First-principles data

[HSE06] alpha-PbO2-type tin dioxide (space group Pbcn), Mo_Sn center, 1 in 8: a = 4.707 Å, lattice parameter b = 5.713 Å, c-axis lattice parameter = 5.242 Å, mean distance between the dopant and its 6 nearest neighbours = 2.029 Å, relative change in volume per atom = -0.409 %
[r2SCAN] Ba2Cu3O5 (space group Immm): a = 3.780 Å, lattice parameter b = 3.975 Å, c-axis lattice parameter = 18.33 Å, D_calc = 6.575 g/cc, average nearest-neighbour interatomic distance = 2.107 Å, minimum distance between any two atoms = 1.892 Å
[HSE06] Ba3As2S8 (space group P-3m1): a = 6.785 Å, c-axis lattice parameter = 8.819 Å, D_calc = 3.864 g/cc, average nearest-neighbour interatomic distance = 2.374 Å, As–neighbour distance averaged over the 4 closest atoms = 2.147 Å
[r2SCAN] B1 indium phosphide, Al_In center, 1 in 16: a = 5.468 Å, mean distance between the dopant and its 6 nearest neighbours = 2.596 Å, relative change in volume per atom = -1.302 %